First-principles data

When Co₄Si₃ (space group P2₁, #4) is calculated with r2SCAN, the mass per unit volume is 7.14 g/cm^3, the signed distance to the hull of all other phases (positive above) is 30 meV atom⁻¹, the cohesive energy of the solid is 5.08 eV atom⁻¹ and the total DOS at the Fermi energy is 0.27 per eV per atom. When Bi₂CrSbS₆ (space group P2₁/c, #14) is calculated with r2SCAN+rVV10 (remark: the magnetic order is undecided), the net spin moment is 0.30 μB per atom. When CeV₃O₉ (space group P2₁/m, #11) is calculated with r2SCAN (remark: the magnetic order is undecided), the highest magnetic moment on any atom is 0.69 Bohr magnetons, the saturation magnetisation μ_0M_s is 0.08 T and the energy of the lowest non-ferromagnetic order relative to the ferromagnetic state is 1 meV per magnetic atom. We ran r2SCANh on YCoHfN3 (space group Pmmn) and found that its E_f is -1.43 eV atom⁻¹.